Formula	Symmetry	System	Method	Remark	Result	measured
In₄P₃Sb	-	(112̄0)-oriented film, film thickness ~11 Å, {110}-oriented with respect to the parent cubic axes, Bi in place of the outermost Sb	HSE	-	E_vac − E_CBM 3.79 eV	-
Sc₂PBi	R3̄m	(112̄0) face, thickness t = 9.5 Å	r²SCAN	-	avg. NN distance r_NN 2.708 angstrom; film thickness (nucleus to nucleus) 8.649 angstrom; closest atom–atom distance 2.595 angstrom	-
ZrPdIn₂	Cmcm	(001) face, thickness t = 13.9 Å	r²SCAN	-	γ_surf 1.49 J/m^2	-
YPtAl	Pnma	(010) face, thickness t = 8.7 Å	vdW-DF2	-	electronic density of states near the Fermi level (within about 0.2 eV) 0.641 states/eV per atom	-
LaScPd₆	P4/mmm	neutral v_{Sc}, 32-atom simulation cell	rVV10	-	electronic density of states near the Fermi level (within about 0.4 eV) 0.707 states/eV per atom	-
Mg₂CdZn₃O₆	Pm	neutral v_{Zn} (site 3 of 3), relative to the pure elements, supercell of 24 atoms	r²SCAN	-	E_f 6.38 eV	-
TaCu2Al	P4mm	(110) surface, 9.9 Å film	HISS	-	work function φ 4.34 eV	-
CdAl₂S₃Se	P1	Br_{Se}, 1/5 substitution	GGA-PBEsol	-	ΔE_sub 1.43 eV	-
FeIr₂Pt	I4̄m2	-	PET-OMat-S (machine-learned potential)	-	bulk modulus 177 GPa	-
Mn6FeCo5	Immm	(001) surface, 11.9 Å film	vdW-DF-C09	doubtful: it includes the strain energy of another functional's geometry	γ_surf 3.16 J/m^2	-
InAl₃AsSb₃	Pm	Si_{Sb} (next to 2 Al and 2 In), 1/12 substitution	r²SCAN	-	cell parameter a 7.450 angstrom; unit cell dimension b 4.302 angstrom; c 7.552 angstrom; doped-site bond distance d_avg, averaged over the 4 nearest neighbours 2.502 angstrom; relative variation of the volume per atom -1.647 %	-
TiCrAl₆	P4/mmm	-	SCAN+rVV10	-	electronic density of states near the Fermi level (within about 0.4 eV) 0.360 states/eV per atom; spin polarization near the Fermi level -27.46 %; largest local magnetic moment (spin contribution) 2.931 μ_B	-
Y₂Co₃AlGe₄	P4̄m2	Ga_{Al}, 1/4 substitution	GGA-PBEsol	doubtful	net magnetic moment of the simulation cell (spin only) 0.477 μ_B	-
Ta₂Mo₃S₅Se₅	P1	Bi_{Mo} (next to 4 S and 2 Se), 1/6 substitution	r2SCAN+rVV10	-	electronic density of states near the Fermi level (within about 0.4 eV) 0.402 states/eV per atom	-
HgZnSeTe	P3m1	(112̄0) face, thickness t = 10.7 Å	r²SCAN	-	γ_surf 0.12 J/m^2	-
WPt₃Ni	C2/c	(010) face, thickness t = 13.7 Å	WC	-	work function φ 5.04 eV	-
Y6InTe5	C2/m	neutral Y vacancy (site 1 of 2), 36-atom cell	r²SCAN	-	mean radial displacement of the defect's first coordination shell (positive outward) -0.023 angstrom; displacement d_max of the most displaced host atom 0.119 angstrom	-
HfAuAl	F4̄3m	neutral Au_{Al}, relative to the pure elements, supercell of 48 atoms	GGA-PBEsol	doubtful	E_f 1.23 eV	-
NbWMo₃	I4mm	-	GGA-PBEsol	-	electronic density of states near the Fermi level (within about 0.2 eV) 0.485 states/eV per atom; G_VRH 120.8 GPa; Hill Young's modulus E_H 315.1 GPa; elastic modulus C11 478.7 GPa; elastic modulus C12 164.3 GPa; elastic modulus C13 164.6 GPa	-
HfTiGe4	Amm2	-	PET-MAD-S 1.6 (machine-learned potential)	-	min. optical phonon freq. at Γ (imag. as negative) 91.37 cm⁻¹	-
In2Au2Sn	P-3m1	(10-10) surface, 11.9 Å film	GGA-PBEsol	-	work function φ 4.28 eV	-
Hf5Ge3	P63/mcm	-	optB88-vdW	-	electronic density of states near the Fermi level (within about 0.4 eV) 0.495 states/eV per atom	-
Sr2MnCu3As4	P-4m2	Si substituting for As (site 2 of 3), 1 in 16	GGA-PBEsol	not the ground state	cell parameter a 4.261 angstrom; c 10.11 angstrom; doped-site bond distance d_avg, averaged over the 4 nearest neighbours 2.409 angstrom; relative variation of the volume per atom -0.549 %	-
Li₃NpO₄	Fmmm	-	HSE	-	largest local magnetic moment (spin contribution) 1.704 μ_B	-
TaNbWCo₉	Amm2	neutral Ta_{Co} (next to 8 Co, 2 Nb, 1 Ta and 1 W), relative to the pure elements, supercell of 24 atoms	optB86b-vdW	doubtful: it includes the strain energy of another functional's geometry	E_f 1.55 eV	-
RhAsP	P2₁/c	(001) face, thickness t = 11.0 Å	LDA	doubtful: it includes the strain energy of another functional's geometry	γ_surf 1.52 J/m^2	-
ScCd3InO6	R3m	Pb substituting for In, 1 in 4	SCAN+rVV10	doubtful: the moment doesn't fit the electron count, so bands are partly filled on this k-mesh	net magnetic moment of the simulation cell (spin only) 0.557 μ_B; largest local magnetic moment (spin contribution) 0.112 μ_B	-
cadmium(II) telluride	Pbca	(110) face, thickness t = 9.0 Å	r2SCAN+rVV10	-	IP 5.80 eV	CdTe (F-43m): ionisation energy = 5.78 eV ((110) face, photothreshold)
AuCu3-type YTl₃	Pm3̄m	(111) face, thickness t = 8.1 Å	r²SCAN	-	work function φ 3.79 eV	-
Zr₅Pb₃Se	P6₃/mcm	neutral v_{Se}, relative to the pure elements, supercell of 36 atoms	PET-MAD-S 1.6 (machine-learned potential)	-	E_f 2.23 eV	-
Rb2PdO2	Cmc21	(010) surface, 16.8 Å film	HSE	-	calculated lowest direct bandgap 1.312 eV	-
Zr₃Zn₃N	Fd3̄m	-	r2SCAN-L	-	electronic density of states near the Fermi level (within about 0.4 eV) 0.648 states/eV per atom	-